DFT results

Q: What does r2SCAN give for C15 ZrNi2?
A: The B_0 is 181 GPa.

Q: What does r2SCAN+rVV10 give for SnSe2 in Ibam?
A: The minimum Sn–Se interatomic distance is 2.55 Å.